Simulation summary

When a surface Cl atom (bonded to Ga of the adsorbate; 0.7 Å below the adsorbate-free surface's top heavy atom) beside reacted GaMe3 (split into C2H6ClGa (with Cl from the slab, on Cl) and CH3 (on Ge)) on Cl:Si₀.₅Ge₀.₅(100)-(2×1) with both atoms of every dimer singly Cl-terminated (areal coverage of 0.82 per square nanometer) is calculated with r²SCAN+rVV10 (remark: one random arrangement of the alloy; other products may be lower), the substrate–adsorbate bond distance d(Cl–Ga) is 2.27 Å.